DFT results

Crystal  Space group  System  Functional  Remark  Result
β-trisilicon tetranitride  #176  Bi-on-Si substitution, ground-state structure at each charge state q  DFT (r2SCAN)  not checked against measurements  lowest principal value of the elastic dipole (positive if it expands the crystal) (charge -1, Fermi level at the valence band top) 8.2 eV; middle principal value of the elastic dipole (positive if it expands the crystal) (charge -1, Fermi level at the valence band top) 8.5 eV; highest principal value of the elastic dipole (positive if it expands the crystal) (charge -1, Fermi level at the valence band top) 34.7 eV
sphalerite (zinc monosulfide)  -  P-on-S substitution, ground-state structure at each charge state q  DFT (r2SCAN)  not checked against measurements  lowest principal value of the elastic dipole (positive if it expands the crystal) (charge 0) -1.2 eV; middle principal value of the elastic dipole (positive if it expands the crystal) (charge 0) 1.7 eV; highest principal value of the elastic dipole (positive if it expands the crystal) (charge 0) 1.7 eV
wolfram (W)  #229  Co–vacancy pair, in the lowest-lying minimum on its diffusion path  DFT (PBEsol)  this method missed its lab check  lowest principal value of the elastic dipole (positive if it expands the crystal) -19.3 eV; middle principal value of the elastic dipole (positive if it expands the crystal) -19.3 eV; highest principal value of the elastic dipole (positive if it expands the crystal) -19.0 eV
β-Ga2O3  C2/m  C on O's site next to N on O's site, in its lowest form at each charge  DD-r2SCAN  not checked against measurements  lowest principal value of the elastic dipole (positive if it expands the crystal) (charge +1, Fermi level at the valence band top) -0.9 eV; middle principal value of the elastic dipole (positive if it expands the crystal) (charge +1, Fermi level at the valence band top) 10.6 eV; highest principal value of the elastic dipole (positive if it expands the crystal) (charge +1, Fermi level at the valence band top) 15.8 eV
α-quartz silicon(IV) oxide  -  As-on-Si substitution next to the O vacancy, ground-state structure at each charge state q  DD-r2SCAN  not checked against measurements  lowest principal value of the elastic dipole (positive if it expands the crystal) (charge -1, Fermi level at the valence band top) -3.8 eV; middle principal value of the elastic dipole (positive if it expands the crystal) (charge -1, Fermi level at the valence band top) 0.8 eV; highest principal value of the elastic dipole (positive if it expands the crystal) (charge -1, Fermi level at the valence band top) 6.2 eV
theta-tantalum(III) nitride  #187  Zr-on-Ta substitution  DFT (PBEsol)  not checked against measurements  lowest principal value of the elastic dipole (positive if it expands the crystal) 5.4 eV; middle principal value of the elastic dipole (positive if it expands the crystal) 6.6 eV; highest principal value of the elastic dipole (positive if it expands the crystal) 6.6 eV
B20 cobalt monosilicide  #198  Mg-on-Co substitution  DFT (PBEsol)  not checked against measurements  lowest principal value of the elastic dipole (positive if it expands the crystal) 11.1 eV; middle principal value of the elastic dipole (positive if it expands the crystal) 11.1 eV; highest principal value of the elastic dipole (positive if it expands the crystal) 15.6 eV
diamond cubic elemental silicon  #227  interstitial H atom next to an interstitial N atom, ground-state structure at each charge state q  DD-r2SCAN  -  lowest principal value of the elastic dipole (positive if it expands the crystal) (charge 0) 2.7 eV; middle principal value of the elastic dipole (positive if it expands the crystal) (charge 0) 3.0 eV; highest principal value of the elastic dipole (positive if it expands the crystal) (charge 0) 20.1 eV
hafnium(IV) oxide (HfO₂)  #29  Al-on-Hf substitution next to the O vacancy, ground-state structure at each charge state q  hybrid DFT (HSE06)  the supercell may bias an open shell's anisotropy; not checked against measurements  lowest principal value of the elastic dipole (positive if it expands the crystal) (charge 0) -16.9 eV; middle principal value of the elastic dipole (positive if it expands the crystal) (charge 0) -11.0 eV; highest principal value of the elastic dipole (positive if it expands the crystal) (charge 0) -1.4 eV
wurtzite aluminium nitride  #186  Zr-on-Al substitution next to the Al vacancy, ground-state structure at each charge state q  hybrid DFT (HSE06)  not checked against measurements  lowest principal value of the elastic dipole (positive if it expands the crystal) (charge 0) 3.4 eV; middle principal value of the elastic dipole (positive if it expands the crystal) (charge 0) 19.6 eV; highest principal value of the elastic dipole (positive if it expands the crystal) (charge 0) 19.7 eV
4H-carborundum  -  Fe-on-Si substitution, ground-state structure at each charge state q  hybrid DFT (HSE06)  not checked against measurements  lowest principal value of the elastic dipole (positive if it expands the crystal) (charge 0) -0.8 eV; middle principal value of the elastic dipole (positive if it expands the crystal) (charge 0) 7.2 eV; highest principal value of the elastic dipole (positive if it expands the crystal) (charge 0) 7.7 eV
indium gallium zinc oxide (InGaZnO₄)  #10  Zn vacancy, ordered cations, ground-state configuration in each charge state  hybrid DFT (HSE06)  not checked against measurements  lowest principal value of the elastic dipole (positive if it expands the crystal) (charge -2, Fermi level at the valence band top) -5.6 eV; middle principal value of the elastic dipole (positive if it expands the crystal) (charge -2, Fermi level at the valence band top) 2.9 eV; highest principal value of the elastic dipole (positive if it expands the crystal) (charge -2, Fermi level at the valence band top) 4.8 eV
diamond-cubic germanium  #227  interstitial B atom, in the lowest-lying minimum on its diffusion path  DFT (PBEsol)  a rival form or path lies close; the same calculation in r2SCAN missed its lab check  lowest principal value of the elastic dipole (positive if it expands the crystal) (charge +1, Fermi level at the valence band top) 1.9 eV; middle principal value of the elastic dipole (positive if it expands the crystal) (charge +1, Fermi level at the valence band top) 7.3 eV; highest principal value of the elastic dipole (positive if it expands the crystal) (charge +1, Fermi level at the valence band top) 13.7 eV
wurtzite GaN  P63mc  B on Ga's site next to F on N's site, in its lowest form at each charge  hybrid DFT (HSE06)  not checked against measurements  lowest principal value of the elastic dipole (positive if it expands the crystal) (charge +2, Fermi level at the valence band top) -13.1 eV; middle principal value of the elastic dipole (positive if it expands the crystal) (charge +2, Fermi level at the valence band top) -7.1 eV; highest principal value of the elastic dipole (positive if it expands the crystal) (charge +2, Fermi level at the valence band top) 5.5 eV
zinc-blende gallium monoarsenide  #216  B-on-As substitution, ground-state structure at each charge state q  DFT (r2SCAN)  -  lowest principal value of the elastic dipole (positive if it expands the crystal) (charge 0) -16.4 eV; middle principal value of the elastic dipole (positive if it expands the crystal) (charge 0) -4.4 eV; highest principal value of the elastic dipole (positive if it expands the crystal) (charge 0) -4.4 eV
bixbyite diindium trioxide  #206  Si-on-In substitution next to an interstitial H atom, ground-state structure at each charge state q  DFT (r2SCAN)  not checked against measurements  lowest principal value of the elastic dipole (positive if it expands the crystal) (charge +2, Fermi level at the valence band top) -7.7 eV; middle principal value of the elastic dipole (positive if it expands the crystal) (charge +2, Fermi level at the valence band top) -5.6 eV; highest principal value of the elastic dipole (positive if it expands the crystal) (charge +2, Fermi level at the valence band top) -0.6 eV